Computed values

bixbyite In$_2$O$_3$, Zn$_\text{In}$-N$_\text{O}$ complex, charge +1, spin 1/2, on the In site with 6 O at a mean 2.19 Å, about C1 symmetry, nucleus: In with 5 O at 2.12 to 2.24 Å and 1 N at 2.29 Å, 2.29 Å from the atom with the most spin | r2SCAN on HSE06 geometries (remark: the sign means little, as η is near 1) | NQCC of ¹¹⁵In -105 MHz